DFT results

r²SCAN run on O vacancy in the vicinity of the a-InGa3Zn2O8/a-HfO2 interface, depth in a-InGa3Zn2O8 = 6.3 Å, relative to interface 1 (remark: one site in one model; the glass itself may hold the carrier; a nearby site is lower; a lower state of another sort isn't counted; a lower structure may be missing; the same calculation in HSE06 missed its lab check) finished: (+2/0) charge transition level above the VBM of amorphous InGa3Zn2O8 = 1.19 eV